| compound | space group | system | experiment | functional | remark | result |
|---|---|---|---|---|---|---|
| Zr3TiN4 | R-3m | - | - | anisotropic Eliashberg theory in r2SCAN | - | r2SCAN superconducting critical temperature from the anisotropic Eliashberg equations with any spin–orbit coupling (SOC) correction applied 13.4 K |
| La3AgSnS7 | P63 | temperature: 900, carriers: electrons, doping: 19 | - | r2SCAN's bands with HSE06's correction to the gap (with spin-orbit coupling) | - | calculated electronic band gap E_g with SOC included 2.93 eV |
| V2AlN | P63/mmc | (10-12) surface | - | DFT-PBEsol | - | specific surface energy 2.38 J/m2 |
| L-Mg₂NF(001) | - | - | - | r2SCAN+rVV10 | - | specific surface energy 1.12 J/m2 |
| InGaN2 | Pmc21 | (110) surface | - | DFT-r2SCAN | - | ionisation energy 5.38 eV |
| H5 Mn8 | #115 | - | - | r2SCAN, with independent particles | - | extinction coefficient k of the film at 365 nm 2.30; 365 nm refractive index (RI) of the film 2.02 |
| Al1 Cu1 Te3 Zn1 | #8 | - | - | r2SCAN+rVV10 | - | LTC in the direction of easiest heat flow at 300 K from the phonon Boltzmann equation at the r2SCAN level 12.35 W/m-K |
| Ir1 Mg1 O4 | #14 | - | - | DFT-r2SCAN | - | volume 10.8 Å3/atom |
| F6 Hg2 Mg2 O1 | #227 | - | - | DFT-r2SCAN | - | volume 12.4 Å3/atom |
| Cu1 Ru4 Ta3(321) | #229 | - | - | DFT-r2SCAN | - | specific surface energy 2.86 J/m2 |
| Au2 In4 Pr1(010) | #62 | - | - | DFT-r2SCAN | - | specific surface energy 0.81 J/m2 |
| Ge1 Na2 Pt3 | #166 | - | - | the bands' velocities (r2SCAN, with PBEsol's spin-orbit correction) | - | ħω_p (r2SCAN, incl. any SOC correction) 3.70 eV |
| BaSbSe2F | P-1 | - | - | AMSET without the carriers' screening of phonons (r2SCAN's bands fitted to HSE06's, with spin-orbit coupling) | - | AMSET-calculated hole mobility μ_h at 600 K 1 cm²/(V s); peak thermoelectric power factor (PF) for holes calculated with AMSET at 600 K 2.5 μW/(cm K²); Seebeck coefficient calculated with AMSET at 600 K and a hole concentration of 10¹⁹ cm⁻³ 544 μV K⁻¹; figure of merit zT at 600 K and optimal hole doping, using an assumed value of κ_l 0.14; μ_h (AMSET, 600 K, second-best axis) 1 cm²/(V s); polar optical phonon scattering rate of holes in the pure crystal at 600 K 498.1 per ps |
| Er3Fe5O12 | Ia-3d | - | saturation magnetisation 0.129 T (garnet, 298 K) | DFT-r2SCAN | 4f moments left out | maximum local magnetic moment 3.83 μ_B; saturation magnetization 0.25 T; FM stabilisation energy against the most favourable competing order -280 meV per magnetic atom |
| pyrite-type MgTe₂ | - | - | - | Meep, on r2SCAN+rVV10 with the gap of HSE06 | - | wire-grid extinction ratio (ER) at λ = 193 nm 26.5 dB; 193 nm transmittance as a wire-grid polarizer 32 % |
| In1 Li1 O4 Si1 | #62 | - | - | DFT-r2SCAN | - | LTC in the direction of easiest heat flow at 300 K from the phonon Boltzmann equation at the r2SCAN level 4.43 W/m-K |
| Cu1 In2 Li1 Se4 | #82 | - | - | strained cells' levels (r2SCAN, without spin-orbit coupling) | - | deformation potential constant for holes 0.8 eV |
| Cs2TiSe4 | C2/m | (001) surface | - | r2SCAN+rVV10 | - | specific surface energy 0.23 J/m2 |
| Ge2 Mo1 O6 | #15 | - | - | r2SCAN+U+rVV10, with HSE06's ε∞ | - | static k value 10.6 |
| Y2TeSe2 | Immm | - | - | DFT-r2SCAN | - | magnetic moment 0.00 μ_B/atom |
| Sb1 Sc1 Te3 | #62 | - | - | r2SCAN+rVV10 | - | volume 32.6 Å3/atom |
| Pt1 Se1 Sn1 | #198 | - | - | Boltzmann equation in r2SCAN | - | off-diagonal share of the lattice thermal conductivity at 300 K from r2SCAN Boltzmann transport 0.86 %; anisotropy factor κ_lat(max)/κ_lat(min) at T = 300 K from the BTE with the r2SCAN meta-GGA 1.00; smallest principal value of the lattice thermal conductivity tensor at 300 K from the Boltzmann transport equation with r²SCAN 10.08 W/m-K; r2SCAN average phonon linewidth-to-frequency ratio at 300 K 0.4 %; κ_l,avg at T = 300 K (r²SCAN) 10.08 W/m-K |
| Nb2 O8 Zn1 Zr1 | #3 | - | - | r2SCAN+rVV10 | - | shear modulus G 54 GPa; modulus of elasticity in tension 146 GPa |
| Be1 Ge1 P2 | #122 | - | - | DFT-r2SCAN | - | volume 17.5 Å3/atom |
| As1 Cu1 O4 Pb1 | #2 | - | - | r2SCAN+U+rVV10 | - | E_f -1.31 eV per atom |
| Al1 Cd1 Sb1 Se1 | #160 | - | - | r2SCAN+rVV10 | - | volume 28.6 Å3/atom |
| Y4In2N | I4/mmm | - | - | DFT-r2SCAN | - | volume 25.4 Å3/atom |
| beta-Ca₃Al₂N₄ | - | - | - | GW (G₀W₀@r2SCAN) | - | calculated bandgap 4.43 eV |
| Lu1 P2 Ru2 | #139 | - | - | r2SCAN, from the Fermi surface | - | mean intraband plasma frequency 4.39 eV |
| γ-ZrH | #131 | - | - | r2SCAN, for the best-conducting or the mean polarisation | above a zero of ε1 at 2.33 eV that is too damped to count | energy of the first plasmon for the polarisation of highest conductivity or averaged over polarisations 8.12 eV |
| C2 Mn1 Na1 O6 | #2 | - | - | r2SCAN+U | - | E_f -1.81 eV per atom |
| Ba3 Cr2 S6 | #167 | - | - | DFT-r2SCAN | - | shear modulus G 33 GPa; modulus of elasticity in tension 83 GPa |